Computed values

Crystal & System & Theory & Remark & Relative contribution of the soft mode to the lattice dielectric constant along c \\
\hline
SrTiO$_3$ (perovskite, 8 f.u. cell, 3 Sn in place of Ti) & space group P1, single quasi-random configuration, relaxed stress-free cell, referred to pseudocubic axes a ≤ b ≤ c & r2SCAN+rVV10 & this method missed its lab check; functionals disagree on how polar it is; the cell is polar, so this may be a frozen ferroelectric's response; omits the quantum motion that keeps real SrTiO3 non-polar & 0.15 \\